First-principles data

Task: estimate the ωB97X-D3(BJ) result for gaseous La(OH)⁻ (doublet, anion of: hydroxolanthanum).
Answer: interatomic distance d(La-O) 2.180 Å